When a nitrogen–gallium divacancy in gallium nitride (GaN) (charge +1, spin 1/2, about C1 symmetry, nucleus: Ga with 4 N at 1.94 to 1.95 Å, 3.5 Å from the atom with the most spin) is calculated with r2SCAN on HSE06 geometries (remark: the isotropic part lacks core polarization; in a test radical the isotropic part was over 25% off the all-electron value), the A$_{iso}$(⁶⁹Ga) is -8.78 MHz and the dipolar hyperfine coupling T(⁶⁹Ga) (A∥ = A$_{iso}$ + 2T) is 0.47 MHz.